First-principles data

Calculations on a Si vacancy near the interface of HfO2/SiO2 on Si0.75Ge0.25(001) pseudomorphically strained to Si (3.1 Å into the Si0.75Ge0.25 from interface 1, the upper (001) face of Si0.75Ge0.25 against SiO2) with r²SCAN (remark: one site in one model; shallow levels aren't counted; the defect moves or rebonds away from this site) yield a stable defect charge at EF − EV = 0, with EV that of Si0.75Ge0.25 of 0.00 e and a stable charge state at the CBM of Si0.75Ge0.25 of -2 e.